DFT results

| crystal | symmetry | theory | remark | formation energy referenced to the Cm phases of InGaAl4N6 and InGaSc4N6 [meV/atom] |
|---|---|---|---|---|
| Al2Sc2GaInN6 | Cm, No. 8 | LAK | doubtful: it includes the strain energy of another functional's geometry | 55.98 |